Crystal	Symmetry	Method	Result
Pt7CuGe2	#139	DFT (r2SCAN)	quadrupole coupling size (Ge) 2.78 MHz; highest NQR line (Ge) 0.464 MHz
Ca2AuZn4Si3	#115	DFT (r2SCAN)	quadrupole coupling size (Au) 192 MHz; highest NQR line (Au) 96.2 MHz
CsAuC2	#123	DFT (r2SCAN)	quadrupole coupling size (Au) 1354 MHz; highest NQR line (Au) 677 MHz; field gradient Vzz (C) -4.44 ×10²¹ V/m²
LaHfIr2Zn	I-4m2	DFT (r2SCAN)	quadrupole coupling size (Hf) 401 MHz; highest NQR line (Hf) 85.9 MHz; field gradient Vzz (Ir) -23.8 ×10²¹ V/m²; field gradient's asymmetry (Ir) 0.51; quadrupole coupling size (Ir) 470 MHz; highest NQR line (Ir) 245 MHz
Ca3AuAl3Si2	#189	DFT (r2SCAN)	quadrupole coupling size (Au) 19.8 MHz; highest NQR line (Au) 9.88 MHz
La6NiOs2Br3	#12	r2SCAN+rVV10	quadrupole coupling size (Os) 338 MHz; highest NQR line (Os) 169 MHz
NbV2Ir	#40	DFT (r2SCAN)	quadrupole coupling size (Ir) 26.6 MHz; highest NQR line (Ir) 13.3 MHz
LaIrAl	#62	DFT (r2SCAN)	quadrupole coupling size (Ir) 587 MHz; highest NQR line (Ir) 306 MHz